DFT results

[r2SCAN] Hf4ZnSnN2 [P-6m2]: R(450 nm) = 51 %, R(550 nm) = 51 %, R(633 nm) = 55 %, R(650 nm) = 55 %
[r2SCAN] tetragonal La2Ir4PdGe3 [P-4m2, No. 115]: R(450 nm) = 47 %, R(550 nm) = 52 %, R(633 nm) = 52 %, R(650 nm) = 54 %
[r2SCAN] tetragonal La3Ni2Si2N3 [I4/mmm, No. 139]: R(450 nm) = 33 %, R(550 nm) = 29 %, R(633 nm) = 25 %, R(650 nm) = 25 %
[r2SCAN] Zr3Ni7As4 [C2/m]: R(450 nm) = 48 %, R(550 nm) = 49 %, R(633 nm) = 51 %, R(650 nm) = 51 %
[r2SCAN] orthorhombic Ti4N [Cmmm, No. 65]: R(450 nm) = 53 %, R(550 nm) = 52 %, R(633 nm) = 53 %, R(650 nm) = 53 %
[r2SCAN] tetragonal Ti4Ru5Ge [P4/mmm, No. 123]: R(450 nm) = 61 %, R(550 nm) = 57 %, R(633 nm) = 58 %, R(650 nm) = 57 %
[r2SCAN] tetragonal YMg2Cu2 [I4/mmm, No. 139]: R(450 nm) = 57 %, R(550 nm) = 65 %, R(633 nm) = 66 %, R(650 nm) = 67 %
[r2SCAN] monoclinic PtSc6Se3S2 [C2/m, No. 12]: R(450 nm) = 21 %, R(550 nm) = 37 %, R(633 nm) = 46 %, R(650 nm) = 46 %
[r2SCAN] cubic Sc2PtAu [Fm-3m, No. 225]: R(450 nm) = 20 %, R(550 nm) = 36 %, R(633 nm) = 57 %, R(650 nm) = 60 %
[r2SCAN] CaMg2Pt2 [I4/mmm]: R(450 nm) = 53 %, R(550 nm) = 51 %, R(633 nm) = 46 %, R(650 nm) = 47 %
[r2SCAN] Pd6InAl [P4/mmm]: R(450 nm) = 60 %, R(550 nm) = 67 %, R(633 nm) = 65 %, R(650 nm) = 64 %
[r2SCAN] monoclinic Mg4NiIn [C2/c, No. 15]: R(450 nm) = 73 %, R(550 nm) = 71 %, R(633 nm) = 70 %, R(650 nm) = 71 %
[r2SCAN] orthorhombic La3Mg2Pt2AuIn [Amm2, No. 38]: R(450 nm) = 47 %, R(550 nm) = 56 %, R(633 nm) = 59 %, R(650 nm) = 58 %
[r2SCAN] orthorhombic Hf2Sn [Cmmm, No. 65]: R(450 nm) = 49 %, R(550 nm) = 54 %, R(633 nm) = 55 %, R(650 nm) = 55 %
[r2SCAN] Ca2Au3Ge [Pmm2]: R(450 nm) = 51 %, R(550 nm) = 47 %, R(633 nm) = 50 %, R(650 nm) = 52 %
[r2SCAN] rhombohedral Fe6IrGe [R-3m, No. 166]: R(450 nm) = 50 %, R(550 nm) = 59 %, R(633 nm) = 60 %, R(650 nm) = 60 %
[r2SCAN] trigonal Y3As2P [P-3m1, No. 164]: R(450 nm) = 35 %, R(550 nm) = 35 %, R(633 nm) = 36 %, R(650 nm) = 37 %
[r2SCAN] rhombohedral Pd3S2 [R32, No. 155]: R(450 nm) = 53 %, R(550 nm) = 58 %, R(633 nm) = 58 %, R(650 nm) = 59 %
[r2SCAN] rhombohedral Sc4Co2NiIr [R-3m, No. 166]: R(450 nm) = 44 %, R(550 nm) = 41 %, R(633 nm) = 48 %, R(650 nm) = 49 %
[r²SCAN+rVV10] monoclinic SrSbAs [Pm, No. 6]: R(450 nm) = 44 %, R(550 nm) = 39 %, R(633 nm) = 43 %, R(650 nm) = 43 %
[r2SCAN] rhombohedral Ti2Zn2C [R-3m, No. 166]: R(450 nm) = 53 %, R(550 nm) = 62 %, R(633 nm) = 64 %, R(650 nm) = 65 %
[r2SCAN] Hf4InGaP2 [P-6m2]: R(450 nm) = 51 %, R(550 nm) = 52 %, R(633 nm) = 49 %, R(650 nm) = 49 %
[r2SCAN] trigonal Ti4CSb2P [P-3m1, No. 164]: R(450 nm) = 47 %, R(550 nm) = 44 %, R(633 nm) = 54 %, R(650 nm) = 56 %
[r2SCAN] Rh2Cu5 [C2/c]: R(450 nm) = 62 %, R(550 nm) = 65 %, R(633 nm) = 67 %, R(650 nm) = 67 %